First-principles data

1. ZrTiVN3 (zirconium titanium vanadium nitride) (space group P3m1, no. 156), Hf incorporated on the Zr sublattice, 1/4 substitution: r2SCAN meta-GGA (remark: doubtful: the cells may differ in a second way, such as a distortion that only some of them made, so their differences needn't come from the stated change) substitution energy -0.21 eV
2. HfTi9Ge6 (hafnium titanium germanide) (space group P312, no. 149), As incorporated on the Ge sublattice, 1/12 substitution: SOGGA (remark: doubtful: it includes the strain energy of another functional's geometry) substitution energy -0.52 eV
3. Hf3Zr2CN4 (space group I4/mmm, no. 139), Ta incorporated on the Zr sublattice, 1/10 substitution: HSE06 hybrid DFT substitution energy 1.60 eV
4. CaRuO3 (space group P6322), Na substituting for Ca, 1 in 6: DFT (PBEsol) substitution energy 3.23 eV
5. Cd3Ga2HfO8 (space group P1), Al substituting for Cd (site 3 of 3), 1 in 6: HSE06 hybrid DFT substitution energy -4.04 eV
6. LaCrO4 (space group P21/c), N substituting for O (site 1 of 4), 1 in 16: HSE06 hybrid DFT substitution energy 3.44 eV
7. D022 vanadium trialuminide, Re incorporated on the Al sublattice (site 2 of 2), 1/27 substitution: PET-OMAD-S (machine-learned potential) substitution energy 0.84 eV
8. LiNbO3-type ZnTiO3 (space group R3c), Ru substituting for Zn, 1 in 8: HSE06 hybrid DFT (remark: doubtful: it includes the strain energy of another functional's geometry) substitution energy 1.90 eV
9. Mg5P8 (magnesium phosphide) (space group C2/m, no. 12), Be incorporated on the Mg sublattice (site 3 of 3), 1/20 substitution: HSE06 hybrid DFT (remark: doubtful: it includes the strain energy of another functional's geometry) substitution energy 1.98 eV
10. Pb3HfZr2O9 (space group P3m1), Sn substituting for Pb (site 3 of 3), 1 in 9: HSE06 hybrid DFT substitution energy 0.14 eV
11. Nb9Mo7 intermetallic (space group Pm-3m, no. 221), Pb incorporated on the Mo sublattice (site 2 of 3), 1/14 substitution: BEEF-vdW (remark: doubtful: it includes the strain energy of another functional's geometry) substitution energy 1.63 eV
12. Sn5Ge8C (space group Cm, no. 8), Pb incorporated on the Sn sublattice (site 5 of 5), 1/15 substitution: PET-OMAD-S (machine-learned potential) substitution energy 0.62 eV
13. HfZr2MoC4 (hafnium zirconium molybdenum carbide) (space group R3m, no. 160), Mn incorporated on the Mo sublattice, 1/4 substitution: r2SCAN meta-GGA substitution energy 0.85 eV
14. Hf3SnS8 (space group P2/m), La substituting for Hf (site 1 of 2), 1 in 6: HSE06+D3(BJ) (remark: doubtful: it includes the strain energy of another functional's geometry) substitution energy 1.36 eV
15. GaB2P2Sb (space group P3m1, no. 156), Si incorporated on the P sublattice (next to 3 B and 1 Ga), 1/8 substitution: PET-OMat-S (machine-learned potential) substitution energy 0.19 eV
16. SrAl4O7 (strontium dialuminate) (space group C2/c, no. 15), Te incorporated on the Al sublattice (site 1 of 2), 1/8 substitution: DFT-LDA (remark: doubtful: it includes the strain energy of another functional's geometry) substitution energy 8.00 eV